Simulation summary

1. CrTiO3F (#9): PBE largest atomic moment 2.28 μB, magnetisation 0.00 T, lead of parallel spins over the best other order -4 meV per magnetic atom
2. Rb2AlF5 (P4/mmm): PBE formation energy -3.22 eV per atom
3. Ni3PdS4 (#84), compare: mixture: PBEsol against the same mixture energy in PBEsol above the mixture of its competing phases 44 meV per atom
4. BaNi2Sn2 (#12): r2SCAN density 7.01 g/cm³, energy above competing phases 30 meV/atom, cohesive energy 3.99 eV/atom, states at Fermi level 0.52 per eV per atom
5. BaCoSi2O6 (#15): r2SCAN+U density 4.07 g/cm³, energy above competing phases 37 meV/atom
6. NaHgO (#129): HSE06 volume 22.3 Å³ per atom
7. GaSeBr (#14): r2SCAN+rVV10 formation energy -0.82 eV per atom
8. palladium(II) metaarsenate (PdAs2O6) (#162): r2SCAN calculated least direct gap 1.98 eV
9. LuHfTaO6 (#2): HSE06 calculated band gap 5.74 eV
10. CaCuO2 (#63): PBEsol formation energy -1.82 eV per atom
11. niobium(IV) selenide (NbSe2) (#194): vdW-DF-cx calculated band gap 0.00 eV [measured: band gap = 0 eV (a metal, no gap)]
12. Rb2BeHfO4 (#82): G0W0 with spin-orbit coupling calculated band gap 6.18 eV